Calculated properties

Q: What does r2SCAN give for Ce3SbN (P63/mmc)?
A: The enthalpy of formation is -1.2 eV atom⁻¹.